Calculated properties

| compound | symmetry | system | functional | remark | result |
|---|---|---|---|---|---|
| ordered Rb0.5K0.5AgTe (11-20) surface | #164 | t_film = 11.8 Å | WC | - | ionization potential 4.14 eV |
| Ta2Ru | I4/mmm | (001) surface, 19.3 Å film | DFT (r2SCAN) | - | surface energy σ 3.87 J/m2 |
| Mg3Te2Se | Immm | - | DFT-PBEsol | - | B0 54 GPa |
| Ir2NiGa | Fm-3m | Co substituting for Ir, 1 in 16 | DFT-PBEsol | - | mean density of states in a window of roughly ±0.4 eV centred on EF 0.999 states/eV per atom; spin polarization ratio near the Fermi energy -22.10 %; net spin magnetization integrated over the cell 12.08 Bohr magnetons; largest atomic spin magnetic moment 1.488 Bohr magnetons |
| Hf3Co2Si4 | #12 | neutral cobalt-on-silicon antisite defect (3-fold site), 27 atoms/cell | HSEsol | - | mean density of states in a window of roughly ±0.4 eV centred on EF 0.371 states/eV per atom |
| Ta4AuSiC2 | P-6m2 | Cd substituting for Au, 1 in 4 | DFT-PBEsol | - | mean density of states in a window of roughly ±0.4 eV centred on EF 0.441 states/eV per atom |
| MnSr2S2F2 | #115 | iron replacing manganese, 1 in every 4 substituted | hybrid DFT (HSE06) | doubtful | calculated maximum gap around the Fermi energy 2.855 eV |
| Cu5Pd6Ge | - | (010) thin film, ≈13-Å-thick layer, indices in the ordered crystal's lattice basis | DFT-PBEsol | - | mean density of states in a window of roughly ±0.2 eV centred on EF 0.323 states/eV per atom |
| rhombohedral molybdenum disulfide | - | germanium replacing molybdenum, 1 in every 16 substituted | r2SCAN+rVV10 | doubtful: it includes the strain energy of another functional's geometry | substitution energy 5.29 eV |
| HfP2O6F2 | #164 | ultrathin sheet, 1-layer-thick film | HSE06+D3 | - | calculated band gap 6.81 eV |
| ordered PbS0.6Se0.4 (110) surface | #139 | t_film = 12.0 Å | rev-vdW-DF2 | - | calculated band gap 1.22 eV |
| Hf3S4Te2 | #164 | neutral tellurium-on-hafnium antisite defect (3-fold site), 36 atoms/cell | N12 | - | mean density of states in a window of roughly ±0.4 eV centred on EF 0.192 states/eV per atom |
| 6R-tantalum diselenide | - | arsenic replacing selenium (site 1 of 4), 1 in every 16 substituted | PET-OMat-S (machine-learned potential) | doubtful: it includes the strain energy of another functional's geometry | substitution energy 1.16 eV |
| Cr4GeC2As (11-20) surface | #187 | t_film = 4.4 Å | DFT-PBEsol | - | ⟨dNN⟩ 2.038 Å; film thickness measured between the outermost atomic centers 3.691 Å; minimum interatomic distance 1.867 Å |
| LaYAgAl | P4mm | (110) surface, 7.6 Å film | r2SCAN+SOC | - | mean density of states in a window of roughly ±0.2 eV centred on EF 0.866 states/eV per atom |
| Tl2ScSbTe4 | #10 | lead replacing thallium (site 1 of 2), 1 in every 8 substituted | MS1 | doubtful: it includes the strain energy of another functional's geometry | substitution energy 0.56 eV |